First-principles data

Formula & Symmetry & Case & Functional & E_ads of CO (r2SCAN) [eV] \\
\hline
(11-22)-oriented trigonal Ti3O surface & P-31c & - & r2SCAN & -3.727 \\
(010)-oriented orthorhombic Rh3B surface & Cmcm & - & r2SCAN & -2.102 \\
(211)-oriented FeB-type titanium monosilicide surface & Pnma & slab: large & r2SCAN & -2.026 \\
(112)-oriented tetragonal Pd5GeSb surface & P4/mmm & - & r2SCAN & -1.72 \\
(31-3)-oriented monoclinic Mn2Pd5Au5 surface & C2/m & - & r2SCAN & -1.348 \\
Pd17In4Se4 & I4/m & (001) surface, slab: large & r2SCAN & -1.54 \\
(10-10)-oriented hexagonal Zr2PbN surface & P63/mmc & slab: large & r2SCAN & -1.659 \\
(100)-oriented cubic ordered Hf0.75Zr0.25C surface & Pm-3m & - & r2SCAN & -1.482 \\